r2SCAN+rVV10 run on (001)-oriented polar orthorhombic Hf0.5Zr0.5O2 film (space group Pca2_1) between two short-circuited RuAl(110) electrodes, 8 cation planes thick, ordered alloy, CsCl-type RuAl strained to fit the film, abrupt single-domain model, polarization counted from cubic fluorite, with 1/2 O removed for each outermost cation at its top interface, polarized away from the top interface, at the interface that the polarization points away from (remark: not checked against measurements) finished: number of contacts per unit area between film O and electrode Al atoms = 3.8 per nm², closest O(film)···Al(electrode) contact = 1.83 Å, mean interfacial bond length between film O and electrode Al = 1.85 Å, number of contacts per unit area between film O and electrode Ru atoms = 6.3 per nm², closest O(film)···Ru(electrode) contact = 2.16 Å, mean interfacial bond length between film O and electrode Ru = 2.23 Å